Simulation summary

A Co-on-Ti substitution (Co_Ti) in rutile titania in #136 (charge 0, spin 1/2, about C1 symmetry, nucleus: O with 3 Ti at 1.94 to 1.96 Å, 4.05 Å from the atom with the most spin) was studied in PBEsol on HSE06 geometries (remark: a lower, rearranged state exists), where its isotropic ¹⁷O HFCC equals -0.26 MHz, its ¹⁷O anisotropic HFCC A_aniso (A∥ = A_iso + 2A_aniso) equals -0.94 MHz, its nuclear quadrupole coupling constant of ¹⁷O equals 1.09 MHz and its local spin population from Voronoi analysis equals 0.005 electrons. The Si–vacancy complex (Si_Hf–V_O) in polar orthorhombic hafnia in #29 (charge +1, spin 1/2, on the O site with 4 Hf at a mean 2.18 Å, about C1 symmetry, nucleus: O with 4 Hf at 2.12 to 2.32 Å, 4.11 Å from the atom with the most spin) was studied in HSE06 hybrid DFT (remark: the electron may be partly the host's own), where its isotropic ¹⁷O HFCC equals -6.85 MHz, its ¹⁷O anisotropic HFCC A_aniso (A∥ = A_iso + 2A_aniso) equals -2.84 MHz, its local spin population from Voronoi analysis equals 0.047 electrons, its l = 0 projected spin population in the atom's PAW sphere equals 0.001 electrons and its p-projected spin magnetization within the atom's PAW sphere equals 0.009 electrons. The Hf–vacancy complex (Hf_Al–V_O) in alpha-aluminum oxide (charge -2, spin 1/2, about C1 symmetry, nucleus: O with 3 Al at 1.83 to 1.99 Å and 1 Hf at 2.11 Å, 2.11 Å from the atom with the most spin) was studied in DD-PBE0 on HSE06 geometries, where its isotropic ¹⁷O HFCC equals -10.5 MHz, its ¹⁷O anisotropic HFCC A_aniso (A∥ = A_iso + 2A_aniso) equals -6.50 MHz, its nuclear quadrupole coupling constant of ¹⁷O equals 3.06 MHz and its local spin population from Voronoi analysis equals 0.069 electrons. Within PBEsol on HSE06 geometries, the F–Nb complex (F_O–Nb_Zr) in monoclinic zirconium dioxide (charge +1, spin 1/2, on the O site with 3 Zr at a mean 2.09 Å, about C1 symmetry, nucleus: O with 1 Nb at 2.14 Å and 3 Zr at 2.16 to 2.28 Å, 2.14 Å from the atom with the most spin) is found to have an isotropic ¹⁷O HFCC of 0.66 MHz, a ¹⁷O anisotropic HFCC A_aniso (A∥ = A_iso + 2A_aniso) of -4.60 MHz, a nuclear quadrupole coupling constant of ¹⁷O of -1.03 MHz and a local spin population from Voronoi analysis of 0.037 electrons. Within HSE06 hybrid DFT, Zn on Y's site in cubic Y2O3 in Ia-3 (charge 0, spin 1/2, on the Y site with 6 O at a mean 2.28 Å, about C1 symmetry, nucleus: O with 4 Y at 2.26 to 2.37 Å, 2.79 Å from the atom with the most spin) (remark: a lower, rearranged state exists) is found to have an isotropic ¹⁷O HFCC of -13.2 MHz, a ¹⁷O anisotropic HFCC A_aniso (A∥ = A_iso + 2A_aniso) of -11.8 MHz, a local spin population from Voronoi analysis of 0.067 electrons, a l = 0 projected spin population in the atom's PAW sphere of 0.002 electrons and a p-projected spin magnetization within the atom's PAW sphere of 0.062 electrons. The Al–F complex (Al_Hf–F_O) in ordered Hf0.5Zr0.5O2 in #7 (polar orthorhombic phase, Hf and Zr in alternate (001) planes, charge +1, spin 1/2, on the O site with 2 Hf and 1 Zr at a mean 2.11 Å, about C1 symmetry, nucleus: O with 2 Hf at 2.01 to 2.20 Å and 1 Zr at 2.16 Å, 2.72 Å from the atom with the most spin) was studied in HSE06 hybrid DFT (remark: a lower, rearranged state exists), where its isotropic ¹⁷O HFCC equals -5.52 MHz, its ¹⁷O anisotropic HFCC A_aniso (A∥ = A_iso + 2A_aniso) equals -5.75 MHz, its nuclear quadrupole coupling constant of ¹⁷O equals 1.72 MHz, its asymmetry of the EFG tensor equals 0.50, its local spin population from Voronoi analysis equals 0.030 electrons and its l = 0 projected spin population in the atom's PAW sphere equals 0.001 electrons. Within PBEsol on HSE06 geometries, a Na-on-Mg substitution (Na_Mg) in B1 magnesia (charge 0, spin 1/2, about Cs symmetry, nucleus: O with 6 Mg at 2.09 to 2.14 Å, 2.88 Å from the atom with the most spin) (remark: HSE06, which gave the structure, may spread the hole too far; its structure isn't quite that of the measured centre) is found to have an isotropic ¹⁷O HFCC of -1.36 MHz, a ¹⁷O anisotropic HFCC A_aniso (A∥ = A_iso + 2A_aniso) of -6.93 MHz, a nuclear quadrupole coupling constant of ¹⁷O of -0.72 MHz and a local spin population from Voronoi analysis of 0.044 electrons. The F–vacancy complex (F_O–V_O) in alpha-quartz germania in #152 (charge 0, spin 1/2, about C1 symmetry, nucleus: O with 2 Ge at 1.73 to 1.78 Å, 1.78 Å from the atom with the most spin, the higher in isotropic coupling's size of 2 such) was studied in HSE06 hybrid DFT (remark: this charge is never the stable one), where its isotropic ¹⁷O HFCC equals -58.6 MHz, its ¹⁷O anisotropic HFCC A_aniso (A∥ = A_iso + 2A_aniso) equals -12.2 MHz, its nuclear quadrupole coupling constant of ¹⁷O equals -7.18 MHz, its asymmetry of the EFG tensor equals 0.64, its local spin population from Voronoi analysis equals 0.074 electrons and its l = 0 projected spin population in the atom's PAW sphere equals 0.007 electrons. Within PBEsol on HSE06 geometries, a Tc-on-Si substitution (Tc_Si) in α-quartz silicon dioxide in #154 (charge 0, spin 1/2, about C2 symmetry, nucleus: O with 2 Si at 1.61 Å, 3.95 Å from the atom with the most spin, mean of 2 alike) (remark: the ground state is unsure) is found to have an isotropic ¹⁷O HFCC of -0.55 MHz, a ¹⁷O anisotropic HFCC A_aniso (A∥ = A_iso + 2A_aniso) of -0.40 MHz, a nuclear quadrupole coupling constant of ¹⁷O of -5.10 MHz and a local spin population from Voronoi analysis of 0.002 electrons. Mo on Zn's site in wurtzite ZnO in P63mc (charge +2, spin 1, about C3v symmetry, nucleus: O with 3 Zn at 2.03 Å and 1 Mo at 2.08 Å, 2.08 Å from the atom with the most spin) was studied in HSE06 hybrid DFT, where its isotropic ¹⁷O HFCC equals -0.08 MHz, its ¹⁷O anisotropic HFCC A_aniso (A∥ = A_iso + 2A_aniso) equals 3.18 MHz, its nuclear quadrupole coupling constant of ¹⁷O equals -1.18 MHz, its asymmetry of the EFG tensor equals 0.00, its local spin population from Voronoi analysis equals 0.083 electrons and its p-projected spin magnetization within the atom's PAW sphere equals 0.035 electrons. The O–vacancy complex (O_N–V_N) in wurtzite gallium(III) nitride in #186 (charge +1, spin 1/2, about Cs symmetry, nucleus: O with 4 Ga at 1.97 to 2.10 Å, part of the defect, 2.1 Å from the atom with the most spin) was studied in PBEsol on HSE06 geometries, where its isotropic ¹⁷O HFCC equals -111 MHz, its ¹⁷O anisotropic HFCC A_aniso (A∥ = A_iso + 2A_aniso) equals -7.87 MHz, its nuclear quadrupole coupling constant of ¹⁷O equals 1.14 MHz and its local spin population from Voronoi analysis equals 0.071 electrons. Within HSE06 hybrid DFT, Cr on La's site in hexagonal La2O3 in P-3m1 (charge -1, spin 2, about C1 symmetry, nucleus: O with 1 Cr at 2.00 Å and 3 La at 2.34 to 2.49 Å, 2.0 Å from the atom with the most spin, mean of 2 alike) is found to have an isotropic ¹⁷O HFCC of 1.29 MHz, a ¹⁷O anisotropic HFCC A_aniso (A∥ = A_iso + 2A_aniso) of 1.17 MHz, a nuclear quadrupole coupling constant of ¹⁷O of -1.43 MHz, an asymmetry of the EFG tensor of 0.74, a local spin population from Voronoi analysis of 0.046 electrons and a l = 0 projected spin population in the atom's PAW sphere of -0.001 electrons. The Be–Ti complex (Be_Ga–Ti_Ga) in beta-gallium(III) oxide (charge +1, spin 1/2, on the Ga site with 4 O at a mean 1.84 Å and the Ga site with 6 O at a mean 2.00 Å, about Cs symmetry, nucleus: O with 1 Be at 1.59 Å and 2 Ga at 1.83 to 1.94 Å, 2.68 Å from the atom with the most spin, mean of 2 alike) was studied in DD-PBE0 on HSE06 geometries, where its isotropic ¹⁷O HFCC equals -3.18 MHz, its ¹⁷O anisotropic HFCC A_aniso (A∥ = A_iso + 2A_aniso) equals -4.15 MHz, its nuclear quadrupole coupling constant of ¹⁷O equals 5.55 MHz and its local spin population from Voronoi analysis equals 0.021 electrons.